Computed values

Formula	Space group	Case	Method	Remark	Result
CaHfO2F2	R3m, #160	(11-20) facet, 3.7 Å thick film	PBE	doubtful: it includes the strain energy of another functional's geometry	surface energy 0.6 J/m²
MgHg3ZnTe5	Imm2, #44	(100) facet, 9.1 Å thick film	HSE06	-	ionization energy 5.6 eV